With r2SCAN+rVV10, we obtain for the Ta2C(0001) (anti-CdI2 structure)–TiAl(101) interface a work of separation of 4.52 J/m^2, a work of adhesion (lesser of the work of separation and twice the metal surface energy) of 4.09 J/m^2, an angle of contact of 0 degrees and an interlayer distance at the interface of 2.39 angstrom.
With r2SCAN+rVV10, we obtain for a Ti6O(0001)/Mg(0001) stack, fit 2 a work of separation of 2.53 J/m^2, a shortest distance across the interface of 2.79 angstrom and a work function difference (film minus the substrate) of 0.679 eV.
With r2SCAN+rVV10, we obtain for a BaSe(100)/SnS2(0001) stack a work of separation of 0.375 J/m^2, a shortest distance across the interface of 3.43 angstrom and an interface dipole Δ of -0.761 eV.
With r2SCAN+rVV10, we obtain for R-3c Ba3W2O9(11-23) on Fd-3m Si(110) a work of separation of 1.27 J/m^2, a shortest distance across the interface of 1.68 angstrom and an interface dipole Δ of -2.22 eV.